{"compound": "monoclinic HfO₂(1̄11) hydroxylated to 2.3 bridged and 2.3 terminal OH groups/nm²", "system": "N atom (bonded to 2 H and C, and to Hf of the surface; donating an H bond to O) of intact adsorbed tBuNH2, at a coverage of 0.76/nm²", "method": "r2SCAN ΔSCF on r2SCAN+rVV10 geometries", "remark": "not checked against measurements", "core-level N 1s binding-energy shift (relative to N bonded to 2 H and C in gaseous tBuNH2) [eV]": -0.36, "initial-state part of the N 1s shift (relative to N bonded to 2 H and C in gaseous tBuNH2) [eV]": 1.31, "final-state (screening) part of the N 1s shift (relative to N bonded to 2 H and C in gaseous tBuNH2) [eV]": -1.67}